{"formula": "isolated neutral Hg–Hg atom pair", "case": "lowest state found, impact parameter b = 0, vs. Ecm", "xc": "scalar-relativistic LDA", "remark": "not checked against measurements", "distance of closest approach (at 1 eV) [Å]": 2.317, "distance of closest approach (at 3 eV) [Å]": 2.120, "distance of closest approach (at 10 eV) [Å]": 1.865, "distance of closest approach (at 30 eV) [Å]": 1.614, "distance of closest approach (at 100 eV) [Å]": 1.323, "distance of closest approach (at 300 eV) [Å]": 1.061}
{"formula": "Ge(110) with adsorbed H covering the rest of the surface", "case": "band of the Ge-Si stretch of SiH bonded to two Cl and Ge (one mode per cell) at the reacting site after the step SiH2Cl2(g) → SiHCl2* + H* (at two bonded surface atoms (bare Ge and bare Ge)), slab model with a cell area of 1.4 nm²", "xc": "rev-vdW-DF2", "remark": "not checked against measurements; the product may have lower forms", "infrared intensity (per cell, field normal to the surface) [km/mol]": 0.4}
{"formula": "the reaction Ta((CH3)3CN)* → Ta(CH3C(CH2)(CH3)N)* + H* on N-terminated ε-TaN(10-11)", "xc": "rev-vdW-DF2", "remark": "this method puts whole depositions too far uphill", "reaction energy (each species adsorbed separately) [eV]": -0.99}
{"formula": "Ga1 In1 O4 Zn1", "sg": "P2/m", "case": "V_O-Al_Ga, no cation disorder, O site with first shell of 1 Ga + 3 In at mean distance 2.15 Å, net spin moment 0 μB in charge state +2 and 1 μB in charge state +1", "xc": "HISS", "remark": "one charge is never the lowest (negative U); the pair isn't bound at some charges; such barriers missed their lab check, and real ones can be far lower", "classical capture barrier from the configuration-coordinate curves (hole capture at charge +1) [eV]": 1.35}